Simulation summary

fcc iron / r2SCAN / net magnetic moment μ 2.81 μB/atom; vs observed: Fe (fcc, Fm-3m): saturation moment per atom = 2.5 μB (film, metastable fcc, epitaxial, high-spin, lattice constant 3.65 A)
Ir2Co3 in Immm, -0.75% biaxial strain in the (001) plane / PBE / net magnetic moment μ 0.95 μB/atom
Ni3Pt in Fm-3m, no. 225 / LDA / net magnetic moment μ 0.00 μB/atom; vs observed: Ni0.75Pt0.25 (alloy): saturation moment per atom = 0.44 μB
Mn2IrPd in P4/mmm, on the lattice of Mn2CoPd / PBE / net magnetic moment μ 2.07 μB/atom
vanadium monoselenide (VSe) in Fm-3m, no. 225, starting from the R-3m structure / PBEsol (remark: not the ground state) / net magnetic moment μ 1.38 μB/atom
Sr2TiRuO6 in P4/mmm, no. 123, (100) biaxial strain, ε = +2.4% / r2SCAN / net magnetic moment μ 0.20 μB/atom
VPtS2Se2 in P-3m1, no. 164, (0001) biaxial strain, ε = -1.6% / vdW-DF-cx / net magnetic moment μ 0.18 μB/atom
ScBiMn2O6 in R3, no. 146 / PBE+U / net magnetic moment μ 0.80 μB/atom